Computed values

Q: What does r2SCAN with HSE06 band edges give for P on Si's site in Cu2HgSiS4 (Pmn21) (in the growth that favours it most) (remark: further charges may be stable)?
A: The formation energy with Fermi level in mid gap is 0.52 eV.

Q: What does r2SCAN with HSE06 band edges give for the Bi_Cs defect in Cs₅BiMo₄O₁₆ (#15) (site 4e at 0 0.06 0.25, in the growth that favours it most) (remark: further charges may be stable)?
A: The formation energy with Fermi level in mid gap is 0.04 eV.

Q: What does r2SCAN+U+rVV10 give for LiVCl₄ (#2)?
A: The nearest neighbours (V–Cl) is 2.33 Å and the nearest neighbours (Li–Cl) is 2.47 Å.

Q: What does hybrid DFT (HSE06) give for Np(P₂S₆)₂ (110) (#88) (top layer S, then 2 S, S, P, P and S, from the bulk band edges)?
A: The ionization potential is 7.1 eV.

Q: What does r2SCAN with HSE06 band edges give for the Hᵢ defect in wurtz-stannite Ag₂CdSiS₄?
A: The transition level above valence band (+1/-1) is 1.52 eV and the transition level below conduction band (+1/-1) is 0.68 eV.

Q: What does DFT (r2SCAN) give for the (100) surface of Gd2ZnO4 (C2/m) (ending in O over O and Gd, from the bulk band edges)?
A: The electron affinity is 2.8 eV.

Q: What does DFT (r2SCAN) give for SrMgAu (001) (#62) (top layer Sr, then Au)?
A: The surface energy is 0.7 J/m².

Q: What does hybrid DFT (HSE06) give for the Fᵢ-Cl_C associate in 4H-SiC?
A: The binding energy (positive if they attract) (Cl_C(+3) + F_i(-1) → Cl_C–F_i(+2)) is 2.12 eV, the binding energy (positive if they attract) (Cl_C(+2) + F_i(-1) → Cl_C–F_i(+1)) is 1.69 eV, the binding energy (positive if they attract) (Cl_C(+1) + F_i(-1) → Cl_C–F_i(0)) is 1.37 eV and the binding energy (positive if they attract) (Cl_C(0) + F_i(-1) → Cl_C–F_i(-1)) is 0.91 eV.